Computed values

Formula  Space group  System  Method  Result
RuCoAl  F-43m  -  DFT (r2SCAN)  density of states within about 0.4 eV of the Fermi energy 0.613 states/eV per atom; electron spin polarization in an energy window around E_F -38.13 %; maximum local spin moment 2.057 μ_B
NiAg2Cu5  R3m  lithium substitutional on copper (site 2 of 5), 5% Li-doped  r2SCAN+rVV10  density of states within about 0.4 eV of the Fermi energy 0.414 states/eV per atom; electron spin polarization in an energy window around E_F -26.49 %; maximum local spin moment 0.523 μ_B
Sr2FeNiO6  Fm-3m  neutral Ni-on-Fe antisite, 40-atom cell  DFT (PBEsol)  density of states within about 0.4 eV of the Fermi energy 0.715 states/eV per atom; maximum local spin moment 2.455 μ_B
LaYAuSi3  Fmmm  neutral Si interstitial, 24-atom cell  DFT (PBEsol)  density of states within about 0.4 eV of the Fermi energy 0.333 states/eV per atom